Simulation summary

We ran PET-OMat-S (machine-learned potential) on Ca2Zn6SiGe (Amm2) (remark: without LO-TO splitting) and found that its highest optical phonon frequency at Γ is 317 1/cm.
When RbSrSb (P6_3/mmc) is calculated with hybrid DFT (HSE06), the V/N is 37.2 Å³ per atom.
We ran PET-OMat-S (machine-learned potential) on CoGe (cobalt monogermanide) (P6_3/mmc) (hexagonal wurtzite as starting point) and found that its V/N is 16.5 Å³ per atom.
When MnNi2 (Immm) is calculated with BEEF-vdW (remark: not the ground state; doubtful: it relaxed to a cell whose proportions differ from the given one's by over 8%), the DOS near EF (about ±0.2 eV) is 1.540 states/eV per atom, the average vF is 1.904 10⁵ m/s, the spin polarization near EF is -8.04 % and the maximum local spin moment is 3.305 μB.
When Rb4CdAs2 (R-3m) is calculated with DFT-PBEsol (remark: doubtful), the static dielectric constant ε0 is 8.7.
We ran hybrid DFT (HSE06) on Ag3AuCd2O8 (P-1) (-3.6% biaxial strain in the (010) plane) and found that its theoretical energy gap is 2.04 eV.
When VPt3Zn2 (P4/mmm) (+1.6% biaxial strain parallel to (001)) is calculated with LAK, the DOS near EF (about ±0.2 eV) is 0.522 states/eV per atom.
When Y4SnTe4 (C2/m) (+0.75% biaxial strain parallel to (100)) is calculated with MACE-MPA-0 (machine-learned potential), the V/N is 33.5 Å³ per atom.
We ran SevenNet-l3i5 (machine-learned potential) on TaZn2 (Fd-3m) and found that its Hill-averaged shear modulus GH is 54.71 GPa, its Young's modulus (Voigt–Reuss–Hill average) is 145.7 GPa, its elastic modulus C11 is 226.6 GPa, its elastic modulus C12 is 102.7 GPa, its elastic modulus C44 is 50.36 GPa and its νH is 0.331.
When ordered ZnS0.5Se0.5 (P-4m2) is calculated with DFT-PBEsol, the V/N is 20.8 Å³ per atom.
We ran DFT (r2SCAN) on SrNb2O6 (strontium metaniobate) (P-31m) (remark: doubtful) and found that its reciprocal of the direction-averaged inverse hole effective mass is 3.635 m₀.
When Mg3Zn4Si2 (P-62m) is calculated with OFR2, the DOS near EF (about ±0.2 eV) is 0.357 states/eV per atom.